Sodium replacing strontium neighboring sodium replacing strontium in tetragonal SrTiO<sub>3</sub> (charge -1, spin 1/2, about C1 symmetry, nucleus: Sr with 12 O at 2.59 to 2.93 Å, 2.79 Å from the atom with the most spin) was studied in PBEsol on HSE06 geometries (remark: this charge is never the stable one; some of the distortion may be the host's own), where its quadrupole coupling eQVzz/h of ⁸⁷Sr equals -4.04 MHz and its net spin on the atom (in its Voronoi cell) equals -0.002 electrons.